At the r2SCAN molecular dynamics level, the recoil ejection of HCl from the surface of α-cristobalite SiO2(101) with 4.9 single silanols per nm², then modified (added HCl: 3.7 per nm²) (kick along the outward normal to the group HCl as a whole, which has no covalent bonds to the surface and whose Cl is outermost, 1.63 nm² cell at 0 K) (remark: not checked against measurements) shows an outward translational energy of desorbed HCl (estimated, 0.7592 eV recoil) of 0.04 eV, an outward translational energy of desorbed HCl (estimated, 0.8262 eV recoil) of 0.13 eV and an outward translational energy of desorbed HCl (estimated, 1.377 eV recoil) of 0.72 eV.